ordered Hf₀.₂₅Zr₀.₂₅Ti₀.₅O₂ [Pm, No. 6]; DFT-PBE; volume: 11.8 Å³ per atom